DFT results

Within PBEsol, TaNi5 (F-43m) (-1.2% [111] uniaxial strain) is found to have a min. optical phonon freq. at Γ (imag. as negative) of 97.90 cm^-1. Cs2Al2As2S (C2/m) (P = 8 GPa) was studied in B3LYP, where its min. optical phonon freq. at Γ (imag. as negative) equals 62.64 cm^-1. CaCu (Cmcm) was studied in SevenNet-l3i5 (machine-learned potential), where its min. optical phonon freq. at Γ (imag. as negative) equals 100.9 cm^-1. Within r²SCAN+D3(BJ), LaH2Br (R-3m) (P = 6 GPa) is found to have a min. optical phonon freq. at Γ (imag. as negative) of 52.74 cm^-1. Ba2Bi3 (Immm) (under biaxial strain of +1% in the (001) plane) was studied in MACE-MPA-0 (machine-learned potential), where its min. optical phonon freq. at Γ (imag. as negative) equals 41.98 cm^-1. ScPtPdIn (F-43m) was studied in MACE-MPA-0 (machine-learned potential), where its min. optical phonon freq. at Γ (imag. as negative) equals 76.71 cm^-1. Within r2SCAN, hafnium oxide (HfO2) (C2/m) is found to have a min. optical phonon freq. at Γ (imag. as negative) of 123.6 cm^-1, an average ε∞ of 3.732 and an isotropically averaged refractive index n(λ → ∞) of 1.932. In experiments on HfO2 (phase not stated), the electronic permittivity is 4 (from refractive index squared) and the refractive index is 1.95 (infrared). Pd4Cu (I4/mmm) was studied in HSE06, where its min. optical phonon freq. at Γ (imag. as negative) equals 76.46 cm^-1. Cu2CdSiS4 (Pmn2_1) (-1.5% [010] uniaxial strain) was studied in r2SCAN, where its min. optical phonon freq. at Γ (imag. as negative) equals 50.52 cm^-1, its average ε∞ equals 6.754 and its isotropically averaged refractive index n(λ → ∞) equals 2.599. Within PBEsol, HfAlC2 (P4/mmm) (uniaxially strained by +2.4% along [001], zero transverse strain) is found to have a min. optical phonon freq. at Γ (imag. as negative) of 107.5 cm^-1. Within PBEsol, MoNi3Zn2 (P4/mmm) is found to have a min. optical phonon freq. at Γ (imag. as negative) of 107.7 cm^-1, a phonon-limited in-plane resistivity ρab at 300 K of 13.77 μΩ cm, a c-axis ρe-ph at 300 K of 13.08 μΩ cm, an electron-phonon coupling constant λ of 0.297 and an electron mean free path λ (300 K) of 8.421 nm. Within PET-OMAD-S (machine-learned potential), SrPdTe (I41md) is found to have a min. optical phonon freq. at Γ (imag. as negative) of 48.19 cm^-1. Within PET-OMat-S+D3(BJ) (machine-learned potential), RbLiSnCl6 (P312) (ε_biax = +1.6% in the (0001) plane, all other strains zero) is found to have a min. optical phonon freq. at Γ (imag. as negative) of 44.00 cm^-1. aluminum arsenate (AlAsO4) (Cmmm) was studied in PBEsol, where its min. optical phonon freq. at Γ (imag. as negative) equals 165.7 cm^-1, its average ε∞ equals 4.095 and its isotropically averaged refractive index n(λ → ∞) equals 2.024. Measurements on AlAsO4 (trigonal, P3121) find a refractive index of 1.596 (at 589.6 nm). BaMg2As2O8 (R-3) (at 6 GPa) was studied in r²SCAN+D4, where its min. optical phonon freq. at Γ (imag. as negative) equals 113.3 cm^-1, its average ε∞ equals 3.132, its isotropically averaged refractive index n(λ → ∞) equals 1.770 and its double refraction (ne − no) equals -0.020. Within r2SCAN, TiRh2Ge2 (I4/mmm) (+1% biaxial strain in the (001) plane) is found to have a min. optical phonon freq. at Γ (imag. as negative) of 66.16 cm^-1. Within PBEsol, ScGaAl2N4 (Pmm2) (+2% biaxial strain in the (001) plane) is found to have a min. optical phonon freq. at Γ (imag. as negative) of 160.2 cm^-1, an average ε∞ of 5.708 and an isotropically averaged refractive index n(λ → ∞) of 2.389. Within r2SCAN, aluminum vanadate (AlVO4) (Fd-3m) is found to have a min. optical phonon freq. at Γ (imag. as negative) of 153.2 cm^-1, an average ε∞ of 4.026, an isotropically averaged refractive index n(λ → ∞) of 2.006 and a double refraction (ne − no) of 0.000. Ti4BO (P2/m) was studied in r2SCAN, where its min. optical phonon freq. at Γ (imag. as negative) equals 192.7 cm^-1. Within PBEsol, Ti2TaNbC4 (Pmmm) is found to have a min. optical phonon freq. at Γ (imag. as negative) of 138.0 cm^-1, an electron-phonon coupling constant λ of 0.490 and an electron mean free path λ (300 K) of 6.740 nm. Within r2SCAN, Ti3RhCo2 (P4/mmm) (remark: doubtful) is found to have a min. optical phonon freq. at Γ (imag. as negative) of 116.8 cm^-1. Within PET-OMAD-S (machine-learned potential), Ti3Bi (Pm-3n) is found to have a min. optical phonon freq. at Γ (imag. as negative) of 70.33 cm^-1. Within rVV10, Mo2SSeTe2 (Pm) is found to have a min. optical phonon freq. at Γ (imag. as negative) of 99.43 cm^-1. Within HSE06, CaPdCu4 (F-43m) (in the unit cell of CaPdAg4) is found to have a min. optical phonon freq. at Γ (imag. as negative) of -54.08 cm^-1. Within PET-OMAD-S (machine-learned potential), MgPb3Sn2Te6 (C2/m) is found to have a min. optical phonon freq. at Γ (imag. as negative) of 28.25 cm^-1. Ca2Ti2SnSiO10 (C2) was studied in PBEsol, where its min. optical phonon freq. at Γ (imag. as negative) equals -124.3 cm^-1. Within PET-OMat-S (machine-learned potential), Co2NiAl (P4/mmm) (-3% uniaxial strain along [110]) is found to have a min. optical phonon freq. at Γ (imag. as negative) of 175.6 cm^-1. Within PBEsol, TaCuPtPd (I-4m2) is found to have a min. optical phonon freq. at Γ (imag. as negative) of 128.4 cm^-1, a phonon-limited in-plane resistivity ρab at 300 K of 42.73 μΩ cm, a c-axis ρe-ph at 300 K of 144.1 μΩ cm, an electron-phonon coupling constant λ of 0.719 and an electron mean free path λ (300 K) of 3.273 nm. Ag5Sn (R32) (under biaxial strain of +3.6% in the (10-10) plane) was studied in PET-OMAD-S (machine-learned potential), where its min. optical phonon freq. at Γ (imag. as negative) equals 62.47 cm^-1. CoIrGe2 (Pmn2_1) was studied in r2SCAN, where its min. optical phonon freq. at Γ (imag. as negative) equals 79.03 cm^-1. Within r2SCAN, titanium orthosilicate (TiSiO4) (I4_1/a) is found to have a min. optical phonon freq. at Γ (imag. as negative) of 223.3 cm^-1, an average ε∞ of 5.606, an isotropically averaged refractive index n(λ → ∞) of 2.368 and a double refraction (ne − no) of -0.040. BeS (P-3m1) (-3% biaxial strain in the (0001) plane, other dimensions held) was studied in PBEsol+D3(BJ), where its min. optical phonon freq. at Γ (imag. as negative) equals 173.2 cm^-1.